atomic C at the stepped Ru(10-15) surface, 1.0 C atoms/nm², most stable site by rev-vdW-DF2 (remark: this method missed its lab check on pure metals) → reaction energy ΔE for CH4(g) + * → C* + 2 H2(g) (negative if exothermic) 1.02 eV
B/W(110), 1.8 B atoms/nm², most stable site by BEEF-vdW on rescaled rev-vdW-DF2 geometries (remark: the same calculation in rev-vdW-DF2 missed its lab check on pure metals) → adsorption energy of B relative to gas-phase BH3 − 3/2 H2 (negative = exothermic) -1.04 eV
surface-bound S atom on the Al-terminated Al3Ta(110) slab, 1.4 S atoms/nm², most stable site by BEEF-vdW on rescaled rev-vdW-DF2 geometries (remark: the same calculation in rev-vdW-DF2 missed its lab check on pure metals) → adsorption energy of S relative to H2S(g) − H2(g) (negative = exothermic) -1.84 eV
surface-bound B atom on the Si-terminated ZrSi2(021) slab, axes c < a < b, 1.6 B atoms/nm², most stable site by rev-vdW-DF2 (remark: this method missed its lab check on pure metals) → adsorption energy of B relative to gas-phase BH3 − 3/2 H2 (negative = exothermic) -0.77 eV
clean (001) surface of GaAs in the c(4×4)α reconstruction, reaction Sb2(g) → Sb2* (adsorption of a growth species), 1.28 nm² cell by HSE06-D3(BJ)//r2SCAN+rVV10 (remark: not checked against measurements) → E_ads (negative for exothermic adsorption) -2.44 eV
one Ar atom on free-standing monolayer 1H-WS2 with a vacancy of one W and three of its S neighbours (cut from the upper face) by RPBE-D3(0) on r2SCAN+rVV10 geometries (remark: r2SCAN+rVV10 missed its lab check on the few such cases measured; the defect has reconstructed, with an atom moved to another site) → signed depth of the upper-side physisorption well (negative if bound) -0.148 eV, energy at the in-pore minimum relative to the free gas -0.144 eV
clean InAs(111)B-(2×2) surface, reaction InCH3(g) → InCH3* (adsorption of a growth species), 1.92 nm² cell by RPBE//r2SCAN+rVV10 (remark: not checked against measurements; includes a rearrangement of the surface) → E_ads (negative for exothermic adsorption) -0.80 eV
one He atom on free-standing monolayer h-BN with a 13-atom hole (the three rings about one B) whose 9 rim atoms each carry one H by r2SCAN+rVV10 (remark: r2SCAN+rVV10 missed its lab check on the few such cases measured) → physisorption binding energy Eb (negative for a bound state) -0.016 eV
Cl/Ta(110), 1.6 Cl atoms/nm², most stable site by r2SCAN+rVV10 on rescaled rev-vdW-DF2 geometries (remark: the same calculation in rev-vdW-DF2 missed its lab check on pure metals) → reaction energy of HCl(g) → Cl* + ½ H2(g), negative if exothermic -2.73 eV
one N2 molecule on free-standing pristine graphene by RPBE-D3(0) on r2SCAN+rVV10 geometries (remark: r2SCAN+rVV10 missed its lab check on the few such cases measured) → physisorption binding energy Eb (negative for a bound state) -0.118 eV
atomic S on the TiN(100) surface, 1.4 S atoms/nm², most stable site by RPBE on rescaled rev-vdW-DF2 geometries (remark: the same calculation in rev-vdW-DF2 missed its lab check on pure metals) → adsorption energy of S relative to H2S(g) − H2(g) (negative = exothermic) -0.38 eV
one Ar atom + pristine 1L-WSe2 (1H phase, no substrate) by HSE06-D3(BJ) on r2SCAN+rVV10 geometries (remark: r2SCAN+rVV10 missed its lab check on the few such cases measured) → physisorption binding energy Eb (negative for a bound state) -0.123 eV
one NH3 molecule on an unsupported monolayer of h-BN perforated by an 16-atom pore with the four-ring pyrene geometry and 10 singly H-capped rim atoms, the relaxed defect's two sides differ, and one is called the upper by r2SCAN+rVV10 (remark: r2SCAN+rVV10 missed its lab check on the few such cases measured) → adsorption energy (in its physisorption well on the way out below, negative if bound) -0.330 eV, adsorption energy (in its physisorption well on the upper side on the way in, negative if bound) -0.320 eV, barrier to pass through the sheet from its deepest physisorption well 0.031 eV
clean (11-20) surface of InN, reaction GaH(g) → GaH* (adsorption of a growth species), 1.40 nm² cell by rev-vdW-DF2//r2SCAN+rVV10 (remark: not checked against measurements) → E_ads (negative for exothermic adsorption) -2.51 eV
atomic P on the Si-terminated C49-TiSi2(021) surface, axes a < c < b, 1.2 P atoms/nm², most stable site by rev-vdW-DF2 (remark: this method missed its lab check on pure metals; the real surface would probably be partly covered by its own adatoms) → adsorption energy of P relative to gas-phase PH3 − 3/2 H2 (negative = exothermic) -1.25 eV
atomic C on the stepped Rh(211) surface, 1.4 C atoms/nm², most stable site by RPBE on rescaled rev-vdW-DF2 geometries (remark: the same calculation in rev-vdW-DF2 missed its lab check on pure metals) → reaction energy ΔE for CH4(g) + * → C* + 2 H2(g) (negative if exothermic) 1.23 eV